Simulation summary

DFT-r2SCAN gives Mg2GaVO6 (No. 146) an electronic permittivity of 4.75, an ionic permittivity of 15.1, a refractive index of 2.18, a birefringence of 0.072, a reflectance below the gap of 0.138 and an electronic polarisability of 13.2 Å³ per formula unit. DFT-HSE06 gives Li5CrCl8 (No. 65) an electronic permittivity of 2.98, a refractive index of 1.73, a birefringence of 0.039, a reflectance below the gap of 0.071 and an electronic polarisability of 25.2 Å³ per formula unit. DFT-r2SCAN predicts that KZn(HPO4)(H2PO4)·H2O (No. 2) has an electronic permittivity of 2.34, an ionic permittivity of 3.64, a refractive index of 1.53, a birefringence of 0.025, a reflectance below the gap of 0.044 and an electronic polarisability of 14.9 Å³ per formula unit. DFT-HSE06 predicts that Cu2HgSiSe2S2 (No. 5) has an electronic permittivity of 7.62, a refractive index of 2.76, a birefringence of 0.113, a reflectance below the gap of 0.219 and an electronic polarisability of 27.3 Å³ per formula unit. DFT-HSE06 predicts that SrHf4(AsO4)6 (R-3) has an electronic permittivity of 2.85, a refractive index of 1.69, a birefringence of 0.004, a reflectance below the gap of 0.066 and an electronic polarisability of 50.3 Å³ per formula unit. DFT-HSE06 predicts that Ba3SrBiO6 (No. 148) has an electronic permittivity of 4.08, a refractive index of 2.02, a birefringence of 0.035, a reflectance below the gap of 0.114 and an electronic polarisability of 24.6 Å³ per formula unit. r2SCAN and r2SCAN+rVV10 gives LaInGeS4 (P21) an electronic permittivity of 6.47, an ionic permittivity of 10.5, a refractive index of 2.54, a birefringence of 0.193, a reflectance below the gap of 0.190 and an electronic polarisability of 28.0 Å³ per formula unit. DFT-HSE06 gives Y6TeO12 (No. 148) an electronic permittivity of 3.67, a refractive index of 1.92, a birefringence of 0.027, a reflectance below the gap of 0.099 and an electronic polarisability of 29.0 Å³ per formula unit.